Simulation summary

1. YPt2Pd3 intermetallic [R-3m]: vdW-DF3-opt1 (remark: doubtful: it includes the strain energy of another functional's geometry) formation enthalpy -0.62 eV/atom